Computed values

Q: What does PET-MAD-S 1.6 (machine-learned potential) give for InGa$_2$AsBi$_2$ [I$\bar{4}$m2, tetragonal]?
A: The heat of formation is -0.1 eV atom⁻¹.

Q: What does r2SCAN give for nickel disulfide (NiS$_2$) [Pnnm, orthorhombic]?
A: The heat of formation is -0.3 eV atom⁻¹.
Experiment gives NiS2 (Pa-3) a formation enthalpy of -131.4 kJ/mol (298 K).

Q: What does SevenNet-0 (machine-learned potential) give for MgCdZn2Te4 [P-42m]?
A: The heat of formation is -0.6 eV atom⁻¹.

Task: estimate the MACE-MPA-0 (machine-learned potential) result for bismuth tetratitanate (Bi$_2$Ti$_4$O$_{11}$) [C2/m, monoclinic].
Answer: heat of formation -2.7 eV atom⁻¹

Task: estimate the r2SCAN result for In$_2$CO [R$\bar{3}$m, rhombohedral].
Answer: heat of formation -0.2 eV atom⁻¹

Q: What does LDA+SOC give for KLiGeCl6 [F-43m]?
A: The heat of formation is -1.4 eV atom⁻¹.

Q: What does HSE06 give for CaSnP$_2$O$_8$ [C2/m, monoclinic]?
A: The heat of formation is -2.4 eV atom⁻¹.

Q: What does WC give for Pt$_6$AuBi [Fm$\bar{3}$m, cubic] (remark: doubtful: it includes the strain energy of another functional's geometry)?
A: The heat of formation is 0.0 eV atom⁻¹.

Q: What does r2SCAN give for Ca$_4$Pd$_4$LiZn [C2/m, monoclinic]?
A: The heat of formation is -0.7 eV atom⁻¹.

Q: What does AM05+SOC give for Rb2AcYTe4 [P2/m] (remark: doubtful: it includes the strain energy of another functional's geometry)?
A: The heat of formation is -1.4 eV atom⁻¹.

Task: estimate the PET-OMAD-S (machine-learned potential) result for ordered Hf$_{1.5}$Ti$_{0.5}$Rh [P4mm, tetragonal].
Answer: heat of formation -0.6 eV atom⁻¹

Q: What does rev-vdW-DF2 give for YCo$_2$SiSb [I4mm, tetragonal]?
A: The heat of formation is -0.6 eV atom⁻¹.

Task: estimate the MACE-MPA-0 (machine-learned potential) result for Mn$_2$FeNi$_9$ [P$\bar{3}$m1, trigonal].
Answer: heat of formation -0.1 eV atom⁻¹

Q: What does PBEsol give for LiZn2GaS4 [I-42m]?
A: The heat of formation is -0.9 eV atom⁻¹.

Q: What does LAK give for ordered CdS$_{0.5}$Se$_{0.25}$Te$_{0.25}$ [P4mm, tetragonal]?
A: The heat of formation is -0.6 eV atom⁻¹.

Q: What does MACE-MPA-0 (machine-learned potential) give for Co$_3$Pt$_6$NiPd$_2$ [P$\bar{1}$, triclinic]?
A: The heat of formation is 0.0 eV atom⁻¹.

Q: What does HSE06 give for TiTa2Mo3 [P4/mmm]?
A: The heat of formation is -0.1 eV atom⁻¹.

Task: estimate the PBEsol result for Mg$_3$AlB$_8$ [P6/mmm, hexagonal].
Answer: heat of formation -0.1 eV atom⁻¹

Task: estimate the PBEsol result for SrBi$_2$HfO$_6$ [R3, rhombohedral].
Answer: heat of formation -2.3 eV atom⁻¹

Q: What does mBEEF give for vanadium disilicide (VSi$_2$) [Fddd, orthorhombic]?
A: The heat of formation is -0.4 eV atom⁻¹.
Experiment gives VSi2 (P6222) a formation enthalpy of -122 kJ/mol (298 K, Knudsen effusion mass spectrometry).

Q: What does TM give for ScPt$_2$Ga [P6$_3$/mmc, hexagonal]?
A: The heat of formation is -1.0 eV atom⁻¹.

Q: What does MACE-MPA-0 (machine-learned potential) give for ordered BaHf$_{0.5}$Zr$_{0.5}$SiO$_5$ [P$\bar{1}$, triclinic]?
A: The heat of formation is -3.3 eV atom⁻¹.

Q: What does HSE06 give for LaCuOSe [P4/nmm]?
A: The heat of formation is -2.2 eV atom⁻¹.

Q: What does RPA@PBEsol give for cubic Laves phase LaRh$_2$ (remark: doubtful: it includes the strain energy of another functional's geometry)?
A: The heat of formation is -0.6 eV atom⁻¹.